Computed values

DFT-PBEsol predicts that As at an interstitial site in wurtzite beryllia (charge +3) has a minimum arsenic–oxygen separation r_min of 1.80 Å, a spring constant for stretching between arsenic and the closest oxygen atom of 18.6 eV/Å², a 2nd to 3rd shortest As–O interatomic distance of 1.85 Å, a radial force constant kr between As and each of the 2nd to 3rd closest neighbouring O atoms of 12.1 eV/Å², an As–O distance (4th nearest O atom) of 1.91 Å and an As–O stretching force constant for the 4th nearest O atom of 6.2 eV/Å².